Computed values

## Mo (Im-3m), isolated [111] nanowire with a diameter of 0.6 nm, made, 5-atom repeat unit
RPBE on rescaled r2SCAN geometries results
remark: not checked against measurements
E − E_bulk per atom at 0 K: 1.819 eV atom⁻¹
(E − E_bulk)/A at 0 K (A the nominal surface area): 2.77 J/m^2

## F_O in amorphous In-Ga-Zn-O (In:Ga:Zn = 1:2:1), O position with an original first shell of Ga at 1.84 Å, Zn at 1.92 Å and In at 2.10 Å, EC − EF = 0, w.r.t. ½F₂ and ½O₂
r2SCAN results
remark: a learned potential made the glass; not checked against measurements; one site in one model; in a larger cell the conduction band may take its electrons
energy required to form the defect in charge state -1: 0.59 eV

## gaseous GaH(NH3)⁻, doublet, in loosely held pieces, anion of: amminehydridogallium
ωB97X-D3(BJ) results
remark: the ion is at best metastable
zero-point vibrational energy (ZPVE): 1.094 eV
minimum harmonic frequency ω_min: 97 cm^-1
highest harmonic frequency ω_max: 3598 cm^-1

## NbAs (I41md), free-standing 0.52 nm thick (100) film, 3 atomic layers, 300 K, current along [010]
PBEsol on rescaled r2SCAN geometries results
remark: not checked against measurements
conductance per unit width in the ballistic limit: 3.02 G₀/nm
area-normalized ballistic conductance: 0.454 ×10¹⁵ S/m²
specific ballistic conductance (G/A) divided by its bulk value: 8.36
relative conductivity σ/σ_bulk (constant-τ approximation, same τ for both): 3.40
G↑/(G↑ + G↓) in the ballistic limit (↑ = majority spin): 51 %

## gas-phase dissociation MeN=CH2 → CH3NCH + H, parent molecule: N-methylmethanimine
r2SCAN-D4//ωB97X-D3(BJ) results
remark: not checked against measurements
bond dissociation energy at 0 K: 3.93 eV

## aqueous conversion of [Fe(NO3)(H2O)5]²⁺ (pentagonal bipyramidal, sextet, ligand bound by 2 O) to [Fe(NO3)(H2O)4]²⁺ (octahedral, sextet, ligand bound by 2 O), balanced by liquid water; ligand, in any protonation state: nitrate
PBE0-D3(BJ)/SMD//B3LYP-D4 with no outer waters results
remark: not checked against measurements
standard free energy change ΔG° at 25 °C: 13.5 kJ mol⁻¹

## reaction TaF₃(NH₂)⁺(g) → TaF₃⁺(g) + NH₂(g)
ωB97M-V//ωB97X-D3(BJ) results
remark: not checked against measurements
energy of dissociation at 0 K: 5.15 eV

## AlN(0001) covered by 3/4 ML OH + 1/4 ML H₂O at Al atop sites, band of the O-H stretch of hydrogen-bonded OH2 bonded to Al (the 5th highest in wavenumber of 6 such; one mode per cell), supercell cross-section 1.0 nm²
PBEsol results
remark: not checked against measurements; the slab has an unscreened polarization field
IR intensity per cell from the dynamic dipole normal to the surface: 2.4 km/mol

## a-GaZnO (Ga:Zn = 1:1), Ga atom (with a share of the trapped electrons; neighbours O at 1.88, 1.92 and 2.00 Å; nearest metal Ga at 2.41 Å; 2.68 Å from the defect) at interstitial H (charge -1; as a hydroxyl; nearest metals Ga at 2.4 Å, Ga at 2.5 Å, Zn at 2.5 Å, Ga at 2.7 Å and Ga at 2.9 Å)
HSE06 on r2SCAN geometries results
remark: such values missed their lab check; a learned potential made the glass; metals trap two of the electrons, and in HSE06 such forms are almost never as stable as charge +1; includes a lasting rearrangement of the glass
NQCC C_Q for Ga-71: -27.2 MHz
quadrupole asymmetry parameter η: 0.68

## Si(OH)₃-OSiH₃ + HF₂⁻ + NH₄⁺ reaction (aqueous, Si-O cleavage, SiO₂ cluster model), associative reaction path, 1 M etchant as a preformed complex, 3 added explicit waters
ωB97M-V/SMD//B3LYP-D4 results
remark: this method missed its lab check
maximum Gibbs energy rise from the reactants or any minimum to a later transition state at 25 °C: 49.9 kJ mol⁻¹
base-10 logarithm of the per-bond Eyring rate in s⁻¹ at 25 °C and a pre-associated etchant concentration of 1 mol L⁻¹: 4.0

## aqueous cleavage of the Si-Cl bond of Si(OSiH3)3-Cl (a cluster model of SiO2 with leftover Cl) by water, microsolvated by 3 additional waters, in pure water, direct adduct-free channel
PBE0-D3(BJ)/SMD//B3LYP-D4 results
remark: this method missed its lab check
maximum Gibbs energy rise from the reactants or any minimum to a later transition state at 25 °C: 53.8 kJ mol⁻¹
base-10 logarithm of the per-bond Eyring rate (s⁻¹) in neat water at 25 °C: 3.4

## layered hexagonal (held flat) Al0.75Sc0.25N with Zr on 18.8% of the cation sites and compensating vacancies on 6.25% of the cation sites, stress-free, one quasi-random Al24Sc12Zr9N48 cell
r2SCAN results
remark: not checked against measurements
ΔE vs. wurtzite (B4): 41.8 meV per formula unit

## ZnO, Zn-site vacancy (V_Zn), charge +1, spin 3/2, about C3v symmetry, nucleus: Zn with 4 O at 1.96 to 1.98 Å, 3.58 Å from the atom with the most spin, mean of 3 alike
r2SCAN on HSE06 geometries results
remark: the isotropic part lacks core polarization
isotropic hyperfine coupling constant of ⁶⁷Zn: -1.49 MHz
Zn-67 anisotropic HFCC A_dip (A∥ = A_iso + 2A_dip): 0.10 MHz

## gas-phase reaction BH2(OtBu) → BH2 + OtBu
a collision-limit estimate on ωB97M(2)//PBE0-D3(BJ) results
remark: not checked against measurements
upper bound on log10(k∞/s⁻¹) at 200 °C: -46.4
upper bound on log10(k∞/s⁻¹) at 300 °C: -35.0
upper bound on log10(k∞/s⁻¹) at 400 °C: -26.9

## a-InGaZnO (In:Ga:Zn = 4:1:1), O atom (bonded to 2 In and 1 Ga at 1.99 to 2.12 Å), no defects, quench #1
HSE06 on r2SCAN geometries results
remark: such values missed their lab check; a learned potential made the glass
C_Q(¹⁷O): 4.09 MHz

## clean TiN(100) vs. a-Al₂O₃ with 7.2 OH/nm², initial uptake of MoOCl4 after the inhibitor butanal (100 Pa; a layer with a one-molecule gap in each cell wherever it stays), at 10 Pa precursor
transition-state theory on r2SCAN+rVV10 (no better than guessing on published processes) results
remark: this method missed its lab check on sticking probabilities; first steps on ideal surfaces, not a film's selectivity; one patch of a glass that a learned potential made; the slab has a lower form; this approach missed its lab check on selectivity; uptake on Al2O3 is rough; uptake on TiN(100) is rough
log10 of the uptake rate on TiN(100) over that on Al₂O₃ at 250 °C: 0.0
log10 of the uptake rate on TiN(100) over that on Al₂O₃ at 400 °C: 0.0
log10 of the uptake rate on TiN(100) over that on Al₂O₃ at 550 °C: -0.5

## wurtzite-structure (B4) CoO(0001) with 5.7 bridging OH per nm², standing in for the native oxide of cobalt, inhibitor layer of butylphosphonic acid (bound by BuPO3H2 → PC4H10O3* + H*), simulation cell cross-section 1.40 nm²
HSE06-D3(BJ)//r2SCAN+rVV10 results
remark: r2SCAN+rVV10 missed its lab check on layers' densities and losses; some protons have moved
coverage-dependent reaction energy per added molecule (0 to 0.7 molecules per nm²): -3.38 eV
coverage-dependent reaction energy per added molecule (0.7 to 1.4 molecules per nm²): -3.88 eV
coverage-dependent reaction energy per added molecule (1.4 to 2.1 molecules per nm²): -3.55 eV
coverage-dependent reaction energy per added molecule (2.1 to 2.8 molecules per nm²): -2.27 eV
coverage-dependent reaction energy per added molecule (2.8 to 3.6 molecules per nm²): -1.14 eV

## La₃Pt₄Zn₄ (Immm), r2SCAN-optimized geometry with lattice parameters a < b < c
PBEsol + Boltzmann transport with a constant mean free path results
remark: the same calculation in r2SCAN missed its lab check; the mean Hall coefficient's sign depends on the scattering that is assumed; so anisotropic that a polycrystal's value can lie far from the mean
ordinary low-field Hall coefficient RH for B ∥ a at 295 K (negative for electrons): 3.13 ×10⁻¹⁰ m³/C
ordinary low-field Hall coefficient RH for B ∥ b at 295 K (negative for electrons): -1.46 ×10⁻¹⁰ m³/C
ordinary part of the weak-field Hall coefficient at 295 K for H//c (RH < 0 if electron-like): -1.71 ×10⁻¹⁰ m³/C
ordinary ⟨RH⟩ (295 K, B → 0, orientation average): -0.011 ×10⁻¹⁰ m³/C

## LuCuAs2 (P4/nmm), r2SCAN structure
HSE06 results
⟨vF⟩: 13.6 ×10⁵ m/s

## HfSiO4 (I41/amd), B on Si's site, charge 0, spin 1/2, about Cs symmetry, nucleus: B with 4 O at 1.45 to 1.63 Å, part of the defect, 1.63 Å from the atom with the most spin
PBEsol on HSE06 geometries results
¹¹B Fermi contact term A_iso: -13.0 MHz
¹¹B anisotropic hyperfine constant b (A∥ = a + 2b): 1.43 MHz
¹¹B quadrupolar coupling constant CQ: 1.27 MHz
net spin within the atom's Voronoi cell: -0.013 electrons

## gas-phase reaction Ti(SiMe3)4 → Ti(SiMe3)3 + SiMe3
PBE0-D3(BJ) results
remark: not checked against measurements
DH_298 (bond dissociation enthalpy): 193.1 kJ mol⁻¹
reaction entropy change at 298 K, 1 bar: 211 J/(mol K)

## second transition state in the aqueous cleavage of the Si-N bond of SiH3-NHSiH3 (a cluster model of hydrogen-rich nitride or polysilazane) by HF, 3 further explicit waters, etchant at 1 mol/L, associative path; at this point: Si-N breaks
B3LYP-D4/C-PCM results
Si-N bond distance (bond to the leaving group): 2.900 Å
imaginary frequency magnitude: 132 cm^-1

## a-InGaZnO₄ obtained at a quenching rate of 270 K ps⁻¹, O atom (bonded to 1 In, 1 Ga and 2 Zn at 1.83 to 2.50 Å), no defects, quench #7
HSE06 on r2SCAN geometries results
remark: such values missed their lab check; a learned potential made the glass
C_Q(¹⁷O): -3.69 MHz

## gas-phase reaction MoCl4(thf)2 + SiH4 → MoHCl3(thf)2 + SiH3Cl, thf: tetrahydrofuran
PBE0-D3(BJ) results
magnitude of the imaginary vibrational frequency at the first-order saddle point: 134 cm^-1
transition-state Si-H bond length (bond being broken): 1.748 Å
transition-state Mo-Cl bond length (bond being broken): 2.560 Å
interatomic distance between molybdenum and hydrogen in the transition state, for the bond that forms: 1.737 Å
interatomic distance between chlorine and silicon in the transition state, for the bond that forms: 2.256 Å